Simulation summary

Task: estimate the RPBE//r2SCAN+rVV10 result for the removal of one surface atom as Ru(g) on Ru(10-10) surface carrying 8.7 adsorbed sulfur atoms per nm², with no termination before adsorption (0.92 nm² surface cell) (remark: not checked against measurements; an upper bound; r2SCAN+rVV10's magnetism here may be an artefact).
Answer: energy of removal at the most favourable site found, using surface ligands where any are needed 7.83 eV

Task: estimate the RPBE//r2SCAN+rVV10 result for the removal of one surface atom as PdBr2(g) on initially bare Pd(111), after adsorbing 15.3 Br per nm² (0.79 nm² cell) (remark: not checked against measurements; a rebuilt layer, which a real surface needn't reach; an upper bound; its electronic state is in doubt; r2SCAN+rVV10's magnetism here may be an artefact).
Answer: energy of removal at the most favourable site found, using surface ligands where any are needed 1.95 eV

Task: estimate the rev-vdW-DF2//r2SCAN+rVV10 result for the removal of one surface atom as GeF2(g) on germanium (100)-(2×1) with a single hydrogen on each dimer atom, after 4.7 H per nm² are replaced by fluorine (1.28 nm² surface cell) (remark: not checked against measurements; an upper bound).
Answer: energy of removal at the most favourable site found, using surface ligands where any are needed 2.04 eV

Q: What does HSE06//r2SCAN+rVV10 give for the removal of one surface atom as CH4(g) on initially bare 4H-SiC(11-20), after adsorbing 18.6 H per nm² (1.07 nm² cell) (remark: not checked against measurements; a rebuilt layer, which a real surface needn't reach; an upper bound)?
A: The energy of removal at the most favourable site found, using surface ligands where any are needed is 3.32 eV.

Q: What does RPBE//r2SCAN+rVV10 give for the removal of one surface atom as HfF4(g) on reconstructed fluorinated monoclinic HfO2(-111) surface bearing F, after adsorption of 4.6 HF/nm² (1.31 nm² surface cell) (remark: not checked against measurements; a rebuilt layer, which a real surface needn't reach; an upper bound)?
A: The energy of removal at the most favourable site found, using surface ligands where any are needed is 0.50 eV.

Q: What does rev-vdW-DF2//r2SCAN+rVV10 give for the removal of one surface atom as Ir(g) on Ir(100) surface carrying 0.9 adsorbed sulfur atoms per nm², with no termination before adsorption (1.18 nm² surface cell) (remark: not checked against measurements; an upper bound)?
A: The energy of removal at the most favourable site found, using surface ligands where any are needed is 8.42 eV.

Task: estimate the r2SCAN+rVV10 result for the removal of one surface atom as SiBr4(g) on initially bare Si(111), with adatoms and rest atoms (2×2), after adsorbing 7.8 HBr per nm² (1.53 nm² cell) (remark: not checked against measurements; a rebuilt layer, which a real surface needn't reach; an upper bound).
Answer: energy of removal at the most favourable site found, using surface ligands where any are needed 1.45 eV

Q: What does r2SCAN+rVV10 give for the removal of one surface atom as CoCl3(g) on CoSi2(111) with Si–Co–Si trilayer termination and 16.4 Cl atoms nm⁻² adsorbed on the initially clean surface (1.10 nm² surface cell) (remark: not checked against measurements; a rebuilt layer, which a real surface needn't reach; an upper bound; r2SCAN+rVV10's magnetism here may be an artefact)?
A: The energy of removal at the most favourable site found, using surface ligands where any are needed is 2.42 eV.

Q: What does rev-vdW-DF2//r2SCAN+rVV10 give for the removal of one surface atom as AlF3(g) on AlN(0001) carrying 0.75 F per outermost Al atom, with 4.0 N/nm² each replaced by 3 F (1.00 nm² surface cell) (remark: not checked against measurements; a rebuilt layer, which a real surface needn't reach; an upper bound; the polar slab has an unscreened field)?
A: The energy of removal at the most favourable site found, using surface ligands where any are needed is 2.65 eV.

Task: estimate the rev-vdW-DF2//r2SCAN+rVV10 result for the removal of one surface atom as Ag(g) on initially bare Ag(100), after adsorbing 9.0 F per nm² (1.33 nm² cell) (remark: not checked against measurements; an upper bound).
Answer: energy of removal at the most favourable site found, using surface ligands where any are needed 3.24 eV

Q: What does RPBE//r2SCAN+rVV10 give for the removal of one surface atom as GeBr4(g) on HBr-adsorbed rutile GeO2(110) (surface density 8.4 HBr nm⁻², no preadsorbed species) (1.07 nm² surface cell) (remark: not checked against measurements; a rebuilt layer, which a real surface needn't reach; an upper bound; sensitive to the slab's thickness)?
A: The energy of removal at the most favourable site found, using surface ligands where any are needed is -0.94 eV.

Q: What does r2SCAN+rVV10 give for the removal of one surface atom as H2O(g) on initially bare α-MoO3(010) slab carrying 5.4 adsorbed HF per nm² (1.29 nm² surface cell) (remark: not checked against measurements; a rebuilt layer, which a real surface needn't reach; an upper bound; the slab may be too thin)?
A: The energy of removal at the most favourable site found, using surface ligands where any are needed is 0.94 eV.

Task: estimate the r2SCAN+rVV10 result for the removal of one surface atom as NF3(g) on bare HfN(100) following fluorine adsorption, 9.8 × 10¹⁴ cm⁻² F added (0.81 nm² surface cell) (remark: not checked against measurements; a rebuilt layer, which a real surface needn't reach; an upper bound; r2SCAN+rVV10's magnetism here may be an artefact).
Answer: energy of removal at the most favourable site found, using surface ligands where any are needed 18.05 eV

Q: What does rev-vdW-DF2//r2SCAN+rVV10 give for the removal of one surface atom as AlF3(g) on rearranged form of amorphous Al2O3 with F, after adsorbing 7.2 HF per nm² (1.11 nm² cell) (remark: not checked against measurements; a rebuilt layer, which a real surface needn't reach; an upper bound; one patch of a glass that a learned potential made)?
A: The energy of removal at the most favourable site found, using surface ligands where any are needed is 2.31 eV.

Q: What does rev-vdW-DF2//r2SCAN+rVV10 give for the removal of one surface atom as Ni(g) on initially clean NiSi(010) (Pnma setting, b the shortest axis) after adsorption of 0.9 N/nm² (1.13 nm² surface cell) (remark: not checked against measurements; a rebuilt layer, which a real surface needn't reach; an upper bound; the starting surface has a lower form)?
A: The energy of removal at the most favourable site found, using surface ligands where any are needed is 6.16 eV.

Q: What does r2SCAN+rVV10 give for the removal of one surface atom as GaBr3(g) on bare GaAs(110) following bromine adsorption, 5.9 × 10¹⁴ cm⁻² Br added (1.35 nm² surface cell) (remark: not checked against measurements; a rebuilt layer, which a real surface needn't reach; an upper bound)?
A: The energy of removal at the most favourable site found, using surface ligands where any are needed is 3.90 eV.